First-principles data

At the PBEsol level, CrWCuGa (space group P4mm) (at 12 GPa) shows a net spin moment of 0.0 μ_B/atom.

According to RPBE, RbS4I (space group F-43m) has a ΔEf of 0.3 eV atom⁻¹.

According to LDA, ordered InSe0.75S0.25 (space group P3m1) (remark: doubtful: the gap is so narrow that the bands may be inverted) has an electron effective mass m* of 0.06 m_0.

According to r²SCAN+rVV10, In2AsN (space group P-4m2) (remark: doubtful) has an average DOS within approximately ±0.2 eV of the Fermi level of 0.090 states/eV per atom.

According to SevenNet-l3i5 (machine-learned potential), cassiterite (SnO2) (-1% biaxial strain in the (001) plane) (remark: without LO-TO splitting) has a highest phonon wavenumber at q = 0 (without LO–TO splitting) of 740 1/cm. When unstrained SnO2 (rutile, P42/mnm) is measured, the highest zone-centre phonon is 776 cm⁻¹ (single crystal, B2g, Raman).

At the SCAN level, Ag (space group Fm-3m) shows an average DOS within approximately ±0.2 eV of the Fermi level of 0.254 states/eV per atom, a Fermi velocity averaged over the Fermi surface of 14.75 10⁵ m/s, a Voigt–Reuss–Hill shear modulus of 32.83 GPa, an E_Hill of 89.71 GPa, a C11 of 138.9 GPa and a C12 of 98.13 GPa. When it is measured, the shear modulus is 30.3 GPa (293 K, isotropic aggregate), the Young's modulus is 83 GPa (bulk reference value), the C11 is 124 GPa (A1, single crystal, 298 K, adiabatic) and the C12 is 90 GPa (fcc, single crystal).

According to PET-OMat-S (machine-learned potential), tetragonal PbTiO3 (+1.5% biaxial strain in the (001) plane) (remark: doubtful: it relaxed to a cell whose proportions differ from the given one's by over 8%) has an energy relative to the unstrained structure of 3.095 meV per atom and a direction-averaged in-plane stress σip (positive for tension) of 2.167 GPa.

According to PBEsol, TiSi (space group Cmmm) (started as Amm2) has a mass density of 4.473 g/cm³, a mean nearest-neighbor separation of 2.621 angstrom, a lattice parameter a of 3.621 angstrom, a b of 4.108 angstrom, a lattice parameter c of 3.791 angstrom and a minimum Ti–neighbor distance d_min of 2.621 angstrom. Experiment gives TiSi (Pnma) a density of 4.21 g/cm³ (X-ray).

At the PET-MAD-S 1.6 (machine-learned potential) level, wurtzite LiCl (+1.5% shear strain between [0001] and [11-20]) shows an energy relative to the unstrained structure of 0.129 meV per atom and a shear component of the stress tensor of 0.124 GPa.

According to PET-MAD-S 1.6+D3(BJ) (machine-learned potential), ordered In0.5Al0.5Sb (space group I-42d) (+3% biaxial strain in the (001) plane) (remark: without LO-TO splitting) has a highest phonon wavenumber at q = 0 (without LO–TO splitting) of 300 1/cm.

At the PET-OMat-S (machine-learned potential) level, Zr4Ir7Co (space group C2/m) shows a lowest ω_opt(Γ) (< 0 if imaginary) of -80.23 1/cm.

At the PBE+U level, CrGe9O20 (space group C2/m) shows a lattice parameter a of 13.29 angstrom, a b of 6.338 angstrom, a lattice parameter c of 6.975 angstrom and a conventional unit cell angle β of 93.80 degrees.

At the PBEsol level, SbGa3O6 (space group R3) shows a computed bandgap of 1.5 eV.

According to r²SCAN, PtAu (space group P-6m2) (+2.25% biaxial strain in the (0001) plane, other dimensions held) (remark: doubtful) has an average DOS within approximately ±0.2 eV of the Fermi level of 0.507 states/eV per atom.

According to CHGNet 0.3.0 (machine-learned potential), ordered In0.25Ga0.75N (space group Cm) (-0.5% biaxial strain in the (100) plane) has a mean atomic volume of 13 Å³/atom.

At the PBEsol level, AgAuIn2O4 (space group P-6m2) shows a ΔEf of -1.0 eV atom⁻¹.

According to PBE, WMo2 (space group Fmmm) (-2% biaxial strain in the (100) plane) has a lattice parameter a of 3.218 angstrom, a b of 4.392 angstrom, a lattice parameter c of 13.19 angstrom, a mass density of 13.38 g/cm³, a mean nearest-neighbor separation of 2.720 angstrom and a shortest Mo nearest-neighbour distance of 2.718 angstrom.

At the PET-OMat-S (machine-learned potential) level, Zr5C2N3 (space group R-3m) shows a lowest ω_opt(Γ) (< 0 if imaginary) of 96.87 1/cm.

At the AM05 level, Zn4ReGa (space group F-43m) shows a mean atomic volume of 14 Å³/atom.

According to PBE+U, PbCo3Mn4O12 (space group R-3) has a lattice parameter a of 10.52 angstrom and a lattice parameter c of 6.468 angstrom.

According to PBEsol, PdNiB2 (space group Pmn21) has a computed bandgap of 0.0 eV.

At the GW (G₀W₀@PBE) level, ordered RuGe0.75Si0.25 (space group R3) (remark: doubtful) shows a computed bandgap of 0.3 eV.

According to PBEsol, CrNiTe2 (space group P-3m1) has a net spin moment of 0.7 μ_B/atom.

According to LDA, TiVO4 (space group Cmmm) has a computed bandgap of 0.0 eV.